Simulation summary

ZnO, lithium–vacancy complex (LiZn–VZn), in its lowest form at each charge; DD-r2SCAN (remark: the pair may not be bound; not checked against measurements); relaxation volume ΔV$_{rel}$ of the -3 charge state, Fermi energy at the valence band edge: 0.4 Å3; trace of the relaxation volume tensor for q = -3, E$_F$ at the CBM: -7.0 Å3; strain derivative of the defect formation energy, dE_f/dε, for biaxial tension in the (001) plane, q = -3, E$_F$ at the VBM: -16 meV/%; rate of change of formation energy with axial tensile strain, stress applied along [100] only, charge -3, electron chemical potential at the valence band maximum: -4 meV/%
bare W(110), reaction [C5H7O2]* + HfCp2Me2 → Me* + [C5H7O2]Hf(C5H5)2Me* (HfCp2Me2 = bis(cyclopentadienyl)dimethylhafnium) at a full inhibitor layer of acetylacetone (enol) (bound by Hacac → C5H7O2* + ½ H2; 2.7 per nm²), 1.48 nm² cell, gas at 10 Pa; transition-state theory on optB88-vdW//r2SCAN+rVV10 (remark: not checked against measurements; an unconfirmed saddle; with estimated vibrations); Arrhenius activation energy for reaction from the adsorbed state (250 °C): 2.12 eV; log10 of the rate constant from the adsorbed state in s⁻¹ at 250 °C: -10.4; log k$_b$ (base 10, backward reaction, s⁻¹) at 250 °C: -2.4; log10 of the fraction of impinging molecules that react at 250 °C: -21.6
gas-phase reaction Al(CH3)BrCl → AlBr + CH3Cl; CCSD(T)//PBE0-D3(BJ) (remark: not checked against measurements); reaction enthalpy at 298 K: 290.3 kJ mol⁻¹
4H-SiC (space group P6$_3$mc), C vacancy, 4H polytype, quasi-cubic (k) C site, charge +2, no free-carrier scattering, averaged over directions; PBEsol (partly with r2SCAN force constants) + T-matrix and Boltzmann transport (remark: the same calculation in r2SCAN missed its lab check on dopants that give free carriers; the defect's scattering is probably a little low; from a small supercell, whose images affect the defect strongly; a lower structure may have been missed; this charge state may not be the stable one); defect concentration for a 10% reduction in lattice thermal conductivity at 300 K: 2.4e+18 per cm³; defect concentration for a 50% reduction in lattice thermal conductivity at 300 K: 5.1e+19 per cm³
amorphous indium zinc oxide with an atomic In:Zn ratio of 1:1, O atom (bonded to 3 In and 1 Zn; 2.78 Å from the defect) at an O vacancy (charge 0; the missing O was bonded to 4 In; nearest metals In at 1.9 Å, In at 2.1 Å, In at 2.2 Å, In at 2.4 Å and Zn at 3.5 Å); r²SCAN (remark: not checked against measurements; a learned potential made the glass; it may ionize in a larger cell; with the core hole its sign may differ); initial-state O 1s core-level shift (CLS) from the mean O binding energy in the defect-free film: 0.06 eV; O 1s binding energy shift in the initial-state approximation, relative to the same atom without the defect: 0.10 eV
an adlayer of atomic N on Si-terminated CoSi2(111), 1.12 nm² cell; rev-vdW-DF2 (remark: not checked against measurements; the surface itself rearranges; may be far too high, as forms that rebuild the surface were set aside); adlayer formation energy per adsorbate at 13.5/nm², with gas-phase N$_2$ as the reference state: -0.29 eV
Langmuir–Hinshelwood reaction PtCl$_2$* + H* → PtCl* + HCl* on the Si termination of PtSi(011) (axis convention b < a < c); optB88-vdW//rev-vdW-DF2 (remark: this method puts whole depositions too far uphill); energy change of the surface reaction, each species adsorbed on its own: 1.33 eV
O in place of one Mo atom 4.6 Å below the Mo/Si-terminated tetragonal MoSi2(110) surface, O relaxes off the site; r2SCAN+rVV10 on rescaled rev-vdW-DF2 geometries (remark: the same calculation in rev-vdW-DF2 missed its lab check on pure metals); E$_f$(O_Mo) referenced to H$_2$O(g) − H$_2$(g) and solid Mo: 4.14 eV
C (space group Fd-3m), Mn on C's site; DD-RSH-CAM (remark: less sure for a partly filled d or f shell; this method missed its lab check); (+/0) level relative to the valence band maximum: 1.83 eV; donor ionization energy (+/0): 3.73 eV; acceptor ionization energy (0/-): 3.27 eV; (0/-) level's depth below the conduction band minimum: 2.29 eV
gaseous SiEt2Cl2, name: dichlorodiethylsilane; r2SCAN-D4//ωB97X-D3(BJ) (remark: this method's mean absolute error is over its lab check's limit; the ion is at best metastable); adiabatic EA: 0.09 eV
π-phase Al$_9$FeMg$_3$Si$_5$, r2SCAN structure; GGA-PBEsol; ρλ along the a axis at constant λ: 27.9 ×10⁻¹⁶ Ω m²; (ρ₀λ)_c, constant mean free path: 26.1 ×10⁻¹⁶ Ω m²; ρ·λ (constant-MFP model, with ρ taken as 3/Tr σ): 27.3 ×10⁻¹⁶ Ω m²
an extra Al atom in borophosphosilicate glass with three B and two P to 14 Si, charge 0, mean over cells; PBEsol on r2SCAN geometries (remark: not checked against measurements; the glass is a bond-switching model; charge or spin leaves the guest in some cells; a saddle is unconfirmed; a lower path may be missing); overall barrier to travel 10 Å from the most stable position: 4.59 eV
amorphous Al2O3 with 7.2 OH per nm², reaction O-H* + MoO2Cl2 → O-MoO2Cl* + HCl at a full inhibitor layer of butylamine (bound by BuNH2 + OH* → C4H10N* + H2O; 3.6 per nm²), less one molecule per cell,, 1.11 nm² cell, gas at 10 Pa; transition-state theory on r2SCAN+rVV10 (remark: not checked against measurements; an unconfirmed saddle; one patch of a glass that a learned potential made; the separated products may be too high; the slab has a lower form; with estimated vibrations); log10 of the net rate per site in s⁻¹ at 250 °C, for this reaction in the absence of competing ones: 4.1; log10 of the net rate per site in s⁻¹ at 400 °C, for this reaction in the absence of competing ones: 3.6; log10 of the net rate per site in s⁻¹ at 550 °C, for this reaction in the absence of competing ones: 2.9
fourth transition state in the aqueous cleavage of the Si-N bond of Si(OH)3-NHBH2 (a cluster model of SiBN) by HF with H3O⁺, 3 further explicit waters, etchant at 1 mol/L, its parts already together, associative path; at this point: Si-N breaks; ωB97M-V/SMD//B3LYP-D4; Wiberg bond index of the Si–N bond to the leaving group: 0.20; IAO-derived charge of the silicon center: 1.96 e; q$_{IAO}$(leaving N): -0.81 e
amorphous Ta2O5 with 4.7 OH per nm², reaction Ru(tmm)(CO)3 → Ru(tmm)(CO)2* + CO (Ru(tmm)(CO)3 = tricarbonyl(trimethylenemethane)ruthenium) at a full inhibitor layer of trimethoxy(propyl)silane (bound by Si(nPr)(OMe)3 + H* → SiC5H13O2* + CH4O; 1.6 per nm²), 1.27 nm² cell; HSE06-D3(BJ)//r2SCAN+rVV10 (remark: not checked against measurements; one patch of a glass that a learned potential made; the slab has a lower form); energy change of reaction from isolated reactants to adsorbed products: 0.43 eV; reaction energy between isolated reactants and isolated products: 0.78 eV
gas-phase oxidative addition Mo(CH2CHCH2)Cp(CO) + SiH4 → MoH(CH2CHCH2)(SiH3)Cp(CO); ωB97X-D3(BJ) (remark: the bond is only partly broken in the product); d(Si–H) of the broken bond in the product: 1.89 Å; Si–H Mayer bond order in the product (broken bond): 0.24; newly formed Mo–Si bond distance in the product: 2.51 Å; MBO(Mo–Si) for the new bond in the product: 0.75; newly formed Mo–H bond distance in the product: 1.71 Å; MBO(Mo–H) for the new bond in the product: 0.60
reaction Rh(acac)3* → Rh(CH3C(O)CHC(CH2)O)(acac)2* + H* on Rh(111) precovered with 5.1 O per nm², 1.57 nm² cell, acac: acetylacetonate; harmonic transition-state theory on RPBE//rev-vdW-DF2 (remark: may be too fast, as any rise to the separated fragments isn't counted; the reactant is unbound in this method, so this means little); log₁₀ of the forward rate constant k$_f$ (s⁻¹) at 200 °C: 9.2; log₁₀ of the forward rate constant k$_f$ (s⁻¹) at 300 °C: 9.8; log₁₀ of the forward rate constant k$_f$ (s⁻¹) at 400 °C: 10.3
amorphous Si3N4 with 4.3 NH2 and 4.3 NH per nm², reaction [C5HF6O2]* + Mo(CO)6 → [C5HF6O2]Mo(CO)5* + CO at a full inhibitor layer of hexafluoroacetylacetone (enol) (bound by Hhfac + NH2* → C5HO2F6* + NH3; 1.7 per nm²), less one molecule per cell,, 1.16 nm² cell, gas at 10 Pa; transition-state theory on r2SCAN+rVV10 (remark: not checked against measurements; its edge-sharing tetrahedra may be unusually reactive; one patch of a glass that a learned potential made; the slab has a lower form; with estimated vibrations); log10 of the net rate per site in s⁻¹ at 150 °C, for this reaction in the absence of competing ones: -9.6; log10 of the net rate per site in s⁻¹ at 250 °C, for this reaction in the absence of competing ones: -7.7; log10 of the net rate per site in s⁻¹ at 350 °C, for this reaction in the absence of competing ones: -6.4
TiBe12 (space group I4/mmm), r2SCAN structure; r2SCAN + Boltzmann transport with a constant mean free path (remark: not checked against measurements); transverse orbital magnetoresistance ratio averaged over three axes for field times mean free path of 100 T nm: 1.4 %; transverse orbital magnetoresistance ratio averaged over three axes for field times mean free path of 1000 T nm: 43 %; longitudinal orbital magnetoresistance Δρ/ρ at Bℓ = 100 T nm, averaged over three axes: 0.99 %; longitudinal orbital magnetoresistance Δρ/ρ at Bℓ = 1000 T nm, averaged over three axes: 28 %
Cu$_2$O(100) with 5.6×10¹⁴ cm⁻² bridging OH (copper native oxide model), reaction [C6H6N]* + Hf(NMe2)4 → NMe2* + [C6H6N]Hf(NMe2)3 (Hf(NMe2)4 = tetrakis(dimethylamido)hafnium) at a full inhibitor layer of aniline (bound by aniline + OH* → C6H6N* + H2O; 4.2 per nm²), less one molecule per cell,, 1.43 nm² cell; r2SCAN+rVV10 (remark: an unconfirmed saddle); shorter forming-or-breaking Hf-N distance at the TS: 2.10 Å; TS Hf···N distance, longer reacting contact: 3.57 Å; shorter forming-or-breaking N-Cu distance at the TS: 1.93 Å; TS N···Cu distance, longer reacting contact: 2.68 Å
the gas-phase ion-pair formation e⁻ + GeMe3(OSiH3) → GeMe2(OSiH3)⁺ + CH3⁻ + e⁻; PBE0-D3(BJ)//ωB97X-D3(BJ) (remark: not checked against measurements); thermodynamic threshold energy at 0 K: 9.90 eV
an isolated pair of neutral C and Zr atoms, lowest electronic state found, relative to the separate atoms; scalar-relativistic PBE0 (remark: not checked against measurements); interaction energy ΔE$_{int}$ at 1.5 Å: -3.623 eV
polar orthorhombic (Pca21) HfO2 with Nd on 12.5% of the cation sites and compensating vacancies on 3.12% of the O sites, stress-free, one quasi-random Hf28Nd4O62 cell; GGA-PBEsol (remark: not checked against measurements; the polar phase is strongly distorted); ⟨ε$_∞$⟩: 5.04
the reactant complex of the gas-phase protolysis AlF3 + HCl → AlClF2 + HF, singlet; r2SCAN-D4//ωB97X-D3(BJ) (remark: not checked against measurements); H(298 K) − ΣH(free reactants, 298 K): -52.2 kJ mol⁻¹